Q: What does DFT (r2SCAN) give for an O atom (bonded to 3 In and 1 Zn; 3.85 Å from the defect) at an O vacancy (charge 0; the missing O was bonded to 2 In, 1 Ga and 1 Zn; nearest metals Ga at 1.6 Å, Zn at 1.7 Å, In at 2.5 Å, In at 3.2 Å and Ga at 3.8 Å) in low-density amorphous InGaZnO4 (5.24 g/cm³) (remark: such values missed their lab check; a learned potential made the glass)?
A: The ¹⁷O C_Q is 2.36 MHz and the asymmetry ηQ of the quadrupole coupling tensor is 0.37.